DFT results

When MgO₂Zn [P4̄m2] (-1% isotropic strain within the (100) plane) is calculated with rigid-ion Morse (force field), the energy difference ΔE with respect to the unstrained lattice is 1.476 meV/atom and the mean biaxial stress (tension positive) is -1.966 GPa.